{"formula": "tetragonal CoNiSi2Ge2", "sg": "P4mm, #99", "case": "1:1 superlattice", "xc": "PET-OMat-S (machine-learned potential)", "enthalpy of formation [eV/atom]": -0.3}
{"formula": "tetragonal CoPtSi2 (cobalt platinum silicide)", "sg": "P4mm, #99", "xc": "PET-OMat-S (machine-learned potential)", "enthalpy of formation [eV/atom]": -0.5}
{"formula": "MgI2 (magnesium iodide)", "case": "two-dimensional crystal", "xc": "PET-MAD-S 1.6+D3(BJ) (machine-learned potential)", "enthalpy of formation [eV/atom]": -1.4}
{"formula": "Zn2TeSe", "sg": "P3m1", "xc": "r2SCAN", "enthalpy of formation [eV/atom]": -0.7}
{"formula": "trigonal WMoSe2S2", "sg": "P3m1, #156", "case": "4:4 superlattice", "xc": "PBE", "remark": "doubtful: it includes the strain energy of another functional's geometry", "enthalpy of formation [eV/atom]": -0.7}
{"formula": "GaPO4", "sg": "I-4", "expt.": "GaPO4 (trigonal, P3121): formation enthalpy -1413 kJ/mol", "xc": "SevenNet-0+D3(BJ) (machine-learned potential)", "enthalpy of formation [eV/atom]": -2.2}
{"formula": "WS2", "case": "sheet", "xc": "PET-MAD-S 1.6 (machine-learned potential)", "remark": "doubtful: it includes the strain energy of another functional's geometry", "enthalpy of formation [eV/atom]": -0.9}
{"formula": "tetragonal MgCdZn2O4 (magnesium cadmium zinc oxide)", "sg": "P4/mmm, #123", "case": "1:1 superlattice", "xc": "PBE", "remark": "doubtful: it includes the strain energy of another functional's geometry", "enthalpy of formation [eV/atom]": -1.5}
{"formula": "orthorhombic LaYNi2C4 (lanthanum yttrium nickel carbide)", "sg": "Pmm2, #25", "case": "1:1 superlattice", "xc": "PET-OMat-S (machine-learned potential)", "enthalpy of formation [eV/atom]": -0.3}
{"formula": "hexagonal WMoS4 (tungsten molybdenum sulfide)", "sg": "P-6m2, #187", "xc": "r2SCAN+rVV10", "enthalpy of formation [eV/atom]": -1.0}
{"formula": "rhombohedral Mg4S2TeSe", "sg": "R3m, #160", "case": "1:1 superlattice", "xc": "PBE+D3(BJ)", "remark": "doubtful: it includes the strain energy of another functional's geometry", "enthalpy of formation [eV/atom]": -1.2}
{"formula": "trigonal SnP (tin phosphide)", "sg": "P-3m1, #164", "xc": "PBE", "enthalpy of formation [eV/atom]": 0.0}
{"formula": "AlInGa2SbAs3", "sg": "R3m", "case": "2 + 2 superlattice", "xc": "PBE+D3(BJ)", "remark": "doubtful: it includes the strain energy of another functional's geometry", "enthalpy of formation [eV/atom]": -0.2}
{"formula": "rhombohedral Al2AsSb", "sg": "R3m, #160", "xc": "PET-OMat-S (machine-learned potential)", "enthalpy of formation [eV/atom]": -0.3}
{"formula": "trigonal Ru2Ni intermetallic", "sg": "P-3m1, #164", "xc": "revPBE", "remark": "doubtful: it includes the strain energy of another functional's geometry", "enthalpy of formation [eV/atom]": 0.2}
{"formula": "monoclinic TiTaWVC2", "sg": "Pm, #6", "case": "1:1 superlattice", "xc": "SCAN", "remark": "doubtful: it includes the strain energy of another functional's geometry", "enthalpy of formation [eV/atom]": -0.5}
{"formula": "TiSiGe2", "sg": "P-4m2", "case": "1 + 1 superlattice", "xc": "PBE", "enthalpy of formation [eV/atom]": 0.3}
{"formula": "orthorhombic ZrTiSi2 (zirconium titanium silicide)", "sg": "Pmn2_1, #31", "xc": "PBE", "remark": "doubtful: it includes the strain energy of another functional's geometry", "enthalpy of formation [eV/atom]": -0.8}
{"formula": "trigonal Ni2SeS", "sg": "P-3m1, #164", "case": "2:2 superlattice", "xc": "r2SCAN+rVV10", "remark": "doubtful: it includes the strain energy of another functional's geometry", "enthalpy of formation [eV/atom]": -0.3}
{"formula": "monoclinic Ru2GeSi", "sg": "P2_1, #4", "xc": "PBE", "enthalpy of formation [eV/atom]": -0.4}
{"formula": "tetragonal AgPb intermetallic", "sg": "P4/mmm, #123", "case": "1:1 superlattice", "xc": "LDA", "enthalpy of formation [eV/atom]": 0.1}
{"formula": "tetragonal Li4Ag2BiSb (lithium silver bismuth antimonide)", "sg": "P-4m2, #115", "case": "1:1 superlattice", "xc": "revTPSS", "remark": "doubtful: it includes the strain energy of another functional's geometry", "enthalpy of formation [eV/atom]": -0.4}
{"formula": "orthorhombic CsAuO (cesium gold oxide)", "sg": "Cmcm, #63", "xc": "PBE", "enthalpy of formation [eV/atom]": -0.8}
{"formula": "trigonal Sn2S2TeSe", "sg": "P3m1, #156", "case": "1:1 superlattice", "xc": "PBE+D3(BJ)", "enthalpy of formation [eV/atom]": -0.3}